DFT results

CoTe2O5 [Pbcn] by r2SCAN+U => first-order pressure coefficient of the electronic gap -15.8 meV/GPa, calculated hydrostatic deformation potential of the gap (dE_g/dlnV) 1.08 eV, calculated direct-gap volume deformation potential aV 1.08 eV, logarithmic volume derivative of the magnetic moment 0.03, bulk modulus 68.7 GPa
Ba5SnBi2 [Pnma, #62] by r2SCAN+rVV10 => first-order pressure coefficient of the electronic gap -12.5 meV/GPa, calculated hydrostatic deformation potential of the gap (dE_g/dlnV) 0.27 eV, calculated direct-gap volume deformation potential aV 0.08 eV, bulk modulus 21.6 GPa
HfSnS4 [P2/m, #10] by r2SCAN+rVV10 => first-order pressure coefficient of the electronic gap -156 meV/GPa, calculated hydrostatic deformation potential of the gap (dE_g/dlnV) 4.08 eV, calculated direct-gap volume deformation potential aV 3.15 eV, bulk modulus 26.1 GPa
KAsClF3 [P-1, #2] by DFT (r2SCAN) => first-order pressure coefficient of the electronic gap 54.3 meV/GPa, calculated hydrostatic deformation potential of the gap (dE_g/dlnV) -0.93 eV, calculated direct-gap volume deformation potential aV -1.45 eV, bulk modulus 17.2 GPa
Sr2PtO3 [Immm, #71] by DFT (r2SCAN) => first-order pressure coefficient of the electronic gap 11.2 meV/GPa, calculated hydrostatic deformation potential of the gap (dE_g/dlnV) -1.19 eV, calculated direct-gap volume deformation potential aV -2.20 eV, bulk modulus 106 GPa
Ca3Si4P6 [P21/m] by DFT (r2SCAN) => first-order pressure coefficient of the electronic gap -33.0 meV/GPa, calculated hydrostatic deformation potential of the gap (dE_g/dlnV) 1.93 eV, calculated direct-gap volume deformation potential aV 1.82 eV, bulk modulus 58.3 GPa
C4H8Br4STe [P-1, #2] by r2SCAN+rVV10 => first-order pressure coefficient of the electronic gap -129 meV/GPa, calculated hydrostatic deformation potential of the gap (dE_g/dlnV) 1.40 eV, calculated direct-gap volume deformation potential aV 1.44 eV, bulk modulus 10.9 GPa
Ba2Mn2As2O [C2/m, #12] by DFT (r2SCAN) => first-order pressure coefficient of the electronic gap -16.0 meV/GPa, calculated hydrostatic deformation potential of the gap (dE_g/dlnV) 0.86 eV, calculated direct-gap volume deformation potential aV 0.86 eV, logarithmic volume derivative of the magnetic moment 0.24, bulk modulus 53.7 GPa
C6H8FeN8O2S2 [C2/c, #15] by r2SCAN+rVV10 => first-order pressure coefficient of the electronic gap -21.7 meV/GPa, calculated hydrostatic deformation potential of the gap (dE_g/dlnV) 0.47 eV, calculated direct-gap volume deformation potential aV 0.55 eV, logarithmic volume derivative of the magnetic moment -0.03, bulk modulus 21.8 GPa
C12H24Cl2CuMn2N4O8 [P-1, #2] by r2SCAN+rVV10 => first-order pressure coefficient of the electronic gap -7.1 meV/GPa, calculated hydrostatic deformation potential of the gap (dE_g/dlnV) 0.13 eV, calculated direct-gap volume deformation potential aV 0.19 eV, logarithmic volume derivative of the magnetic moment 0.12, bulk modulus 18.5 GPa
BaLa2S4 [I-42d, #122] by r2SCAN+rVV10 => first-order pressure coefficient of the electronic gap -15.7 meV/GPa, calculated hydrostatic deformation potential of the gap (dE_g/dlnV) 1.04 eV, calculated direct-gap volume deformation potential aV 0.71 eV, bulk modulus 66.3 GPa
Cs2LiInBi2 [Ibam, #72] by r2SCAN+rVV10 => first-order pressure coefficient of the electronic gap -64.8 meV/GPa, calculated hydrostatic deformation potential of the gap (dE_g/dlnV) 1.11 eV, calculated direct-gap volume deformation potential aV 0.53 eV, bulk modulus 17.1 GPa